crystal; symmetry; system; theory; average linear-response Hubbard U [eV]; average metal–ligand intersite Hubbard V from linear response [eV]; fraction of d character at the top of the valence band in PBEsol+U+V [%]
LuCuO3; Pnma, #62; element: Cu; PBEsol+U+V; 11.97; 0.89; 2